With HSE06, we obtain for In₂SeBr₄ (space group I4/mmm) (remark: without LO-TO splitting) a highest zone-center phonon of 165 cm⁻¹.